DFT results

| Formula | Symmetry | Functional | Result |
|---|---|---|---|
| As2Dy2Ni | No. 194 | r2SCAN meta-GGA | optical dielectric constant (real part, 633 nm) 8.0; ε2 at 633 nm 9.8 |
| AuBrRb2 | No. 63 | r²SCAN+rVV10 | bromine electric field gradient (Vzz) 0.33 ×10²¹ V/m²; η of the EFG at Br 0.82; absolute value of eQV_zz/h at the bromine nucleus 2.49 MHz; highest NQR transition frequency for Br 1.38 MHz |